HfAl2F8 (space group C2/m), +1% biaxial strain in the (010) plane; HSE06; a 8.499 Å; b 6.818 Å; c 5.227 Å; ρ_calc 4.215 g/cm^3; avg. NN distance r_NN 1.925 Å; smallest first-neighbour distance of hafnium 2.001 Å
TaPt6Sn (space group P4/mmm), -1.5% biaxial strain in the (001) plane; PBEsol; density of states N(E) averaged over approximately E_F ± 0.2 eV 0.561 states/eV per atom; strain energy per atom 8.117 meV atom⁻¹; half-trace of the in-plane stress tensor (compression negative) -5.554 GPa
La2Fe4RhB4 (space group Fmmm); MACE-MPA-0 (machine-learned potential); min. optical phonon freq. at Γ (imag. as negative) 79.01 1/cm
Zr2Al3 (space group Fdd2), -1% biaxial strain in the (001) plane; PBEsol; volume 18 Å3/atom
ScAg2InS4 (space group P2/m), on the lattice of ScAg2BiS4; PBE0; calculated E_g^dir 1.674 eV; optical transition energy (median) 5.766 eV
B2 MnPd (space group Pm-3m); LDA (remark: not the ground state); magnetic moment 2.1 μ_B/atom
silicon(IV) chloride (space group I-43m), at 0.5 GPa; r2SCAN+D3(BJ); electron band mass 0.80 m_e
C13H12N2O2 (space group P-1), +2.4% biaxial strain in the (001) plane, other dimensions held; LDA; electron band mass 7.42 m_e
CsGdTe2 (space group P63/mmc); HSE06; magnetic moment 1.8 μ_B/atom
CuAu-type copper indium disulfide, +1.6% biaxial strain in the (001) plane; r2SCAN+D3(BJ); strain energy per atom 2.332 meV atom⁻¹; half-trace of the in-plane stress tensor (compression negative) 1.204 GPa
GeZr3SnO10 (space group R3m), on the lattice of HfZr3SnO10; r2SCAN; orientationally averaged effective hole mass (harmonic average) 2.228 m_e
zinc-blende cadmium(II) telluride; PBEsol; orientationally averaged effective hole mass (harmonic average) 0.136 m_e; Voigt–Reuss–Hill shear modulus 14.03 GPa; Young's modulus E in the Hill approximation 37.84 GPa; elastic constant C11 52.95 GPa; elastic constant C12 35.96 GPa [expt.: hole mass 0.66 m_e (zincblende, 77 K), shear modulus 14.2 GPa, Young's modulus 37 GPa (zincblende), C11 55.7 GPa (zincblende), C12 36.8 GPa (298 K)]
cubic perovskite barium bismuth oxide, at 8 GPa; LAK; density of states N(E) averaged over approximately E_F ± 0.2 eV 0.143 states/eV per atom
Sc4RhCu2In (space group R-3m), at 4 GPa; PBEsol; density of states N(E) averaged over approximately E_F ± 0.2 eV 0.648 states/eV per atom
LaTiNbO6 (space group P-31c); SevenNet-l3i5 (machine-learned potential); B_0 132 GPa
elemental phosphorus (space group R-3m), at 2 GPa; r2SCAN+D3(BJ); electron band mass 0.32 m_e [expt.: P (black phosphorus, Cmce) at ambient pressure: electron mass 0.362 m_e (single crystal, cyclotron mass, field perpendicular to ab plane, 1.3-3.2 meV, cyclotron resonance)]
Sr6LiMgIn4 (space group C2/m), -1.5% uniaxial strain along [100]; r2SCAN; density of states N(E) averaged over approximately E_F ± 0.4 eV 0.670 states/eV per atom
NpNi2 (space group R-3m); LDA; magnetic moment 0.0 μ_B/atom [expt.: NpNi2 (cubic Laves phase (MgCu2 type), Fd-3m): saturation moment per atom 0.333 μB (magnetization)]
ordered Hf0.25Zr0.75Se3 (space group Cm), +3% uniaxial strain along [010]; r2SCANh; calculated E_g^dir 1.637 eV
Pt4CoCuAl6 (space group I4/mmm), +0.5% biaxial strain in the (001) plane; r2SCAN; lattice strain Δd/d_0 of the (001) planes -0.713 %
HfTiGe2O8 (space group Imm2), +1.5% biaxial strain in the (001) plane; PBEsol; volume 11 Å3/atom
Sr8Ir4CoPt3 (space group R3m); rMGGAC; magnetic moment 0.1 μ_B/atom
IrNi5 (space group C2/m); PET-OMat-S (machine-learned potential); volume 11 Å3/atom
TiVPt2Se8 (space group P2/m), on the lattice of ZrVPt2Se8; rVV10; magnetic moment 0.1 μ_B/atom